Computed values

According to GGA-PBEsol, the band of the antisymmetric Hf-O stretch of O bonded to two Hf (one mode per cell) at the reacting site after the step O-HfCl3* + H2O → O-HfCl2(OH)* + HCl (earlier: HfCl4 binds at O-H and loses Cl as HCl) on amorphous HfO2 surface with 6.7 OH groups per nm² (1.2 nm² cell) (remark: not checked against measurements; one small patch, and a learned potential made the glass; the product may have lower forms; rough, from few k-points) has an IIR per cell (in-plane, x + y) of 290 km/mol. At the PBE0-D3(BJ)//ωB97X-D3(BJ) level, the product complex of the gas-phase abstraction Ru(EtCp)2 + F → Ru(cyclo[C(CH2CH2)CHCHCHCH])(EtCp) + HF (doublet) (remark: not checked against measurements) shows a ΔH(298 K) relative to separated reactants of -173.3 kJ mol⁻¹.